Simulation summary

At the r²SCAN level, Bi2ZnPdO6 in #146 shows a powder d of 33.0 pm/V, a largest d with pump and harmonic polarised alike of 43.9 pm/V and a Miller ratio of 0.080 pm/V.
At the r²SCAN level, CaSnTeO6 in #149 shows a powder d of 0.34 pm/V, a largest d with pump and harmonic polarised alike of 0.49 pm/V and a Miller ratio of 0.026 pm/V.
At the r²SCAN level, MgCdSe2 in I-42d shows a powder d of 10.7 pm/V, a largest d with pump and harmonic polarised alike of 14.7 pm/V and a Miller ratio of 0.151 pm/V.
According to r²SCAN, MgHgSi2As4 in #82 has a powder d of 109 pm/V, a largest d with pump and harmonic polarised alike of 149 pm/V and a Miller ratio of 0.094 pm/V.